Computed values

Compound	Space group	lab value	Functional	Remark	Formation energy [eV atom⁻¹]
Cu2ZnSnSTe3	Cm	-	PBEsol	-	-0.23
Cu3NbSe4	I-42m	-	LDA	doubtful: it includes the strain energy of another functional's geometry	-0.19
Fe3CoCr8O16	P-4m2	-	PBE+U	-	-2.16
ScPd6Sn2	P-62m	-	r2SCAN+rVV10	-	-0.64
In2GeSTe2	P3m1	-	optPBE-vdW	-	-0.28
HfMn2AsP	P4/mmm	-	PBEsol	-	-0.63
W2N3Cl3	Pm	-	rVV10	-	-0.52
BeHgZn8Se6Te4	C2	-	HSE06	-	-0.69
rock-salt ZrN	Fm-3m	formation enthalpy -365.5 kJ/mol (298 K)	LDA	doubtful: it includes the strain energy of another functional's geometry	-2.20
NbC	P63/mmc	NbC (Fm-3m): formation enthalpy -0.724 eV/atom (298 K)	RPA@r2SCAN	-	-0.64
ZnCd2S2Se	I4mm	-	PBEsol+D3(BJ)	doubtful: it includes the strain energy of another functional's geometry	-0.53
VW2AlC2	P6_3/mmc	-	r²SCAN	-	-0.24
Li2SnF6	P-31m	-	HSE06	doubtful: it includes the strain energy of another functional's geometry	-2.86
TiV2AlC2	P6_3/mmc	-	HSE06	-	-0.79
In2SnAs	P63/mmc	-	MACE-MPA-0 (machine-learned potential)	-	0.00
CuIn4Sb4S	R3m	-	PET-OMat-S (machine-learned potential)	-	-0.03
Co2ZnSn4	R-3m	-	AM05	doubtful: it includes the strain energy of another functional's geometry	-0.11
Pb3STe2	Immm	-	PBEsol	-	-0.40
Hf3Zr3CoSb2	P-62m	-	PET-OMat-S (machine-learned potential)	-	-0.56
CoPd5C2	C2	-	HSE06	-	0.22
TaNb3Pt8	Immm	-	r²SCAN	-	-0.76
Sr3GeH2	Cmcm	-	PET-OMat-S (machine-learned potential)	-	-0.50
Ca2Rh3Zn	R-3m	-	r²SCAN	doubtful: it includes the strain energy of another functional's geometry	-0.51
SnGeSi4	P3m1	-	r²SCAN	-	0.10